DFT results

We ran MACE-MPA-0 (machine-learned potential) on Ti$_4$MnAg$_3$ (space group #123) and found that its lowest optical phonon at the zone centre (negative if imaginary) is 47.48 cm⁻¹.
When Sr$_2$SbTaO$_6$ (space group #148) (at p = 6 GPa) is calculated with PET-OMAD-S (machine-learned potential), the lowest optical phonon at the zone centre (negative if imaginary) is -41.03 cm⁻¹.
We ran DFT-HSE06 on Lu$_2$AsTe (space group #194) and found that its lowest optical phonon at the zone centre (negative if imaginary) is 55.03 cm⁻¹.
We ran DFT-PBEsol on Na$_2$ZnSnSSe$_3$ (space group #8) and found that its lowest optical phonon at the zone centre (negative if imaginary) is 64.96 cm⁻¹.